Simulation summary

1. polar orthorhombic (Pca21) Hf0.5Zr0.5O2 with Yb on 18.8% of the cation sites and compensating vacancies on 4.69% of the O sites, stress-free, one quasi-random Hf13Zr13Yb6O61 cell: LDA (remark: not checked against measurements; the polar phase is strongly distorted) a-axis length 5.180 Å, b 5.040 Å, unit-cell dimension along the c axis 5.077 Å
2. 4-formula-unit perovskite SrTiO3 cell containing 1 Mg and 2 Ta in place of Ti atoms, minimum-energy configuration among those sampled, fully optimized, P-1 symmetry, a ≤ b ≤ c in pseudocubic notation: LDA (remark: not checked against measurements) unit-cell dimension a 3.913 Å, lattice constant b 3.918 Å, length of lattice vector c 3.935 Å, V/Z 60.32 Å3, mean interoctahedral B–X–B bond angle 164.2 deg, largest cell-angle deviation Δθ_max from 90° 0.2 deg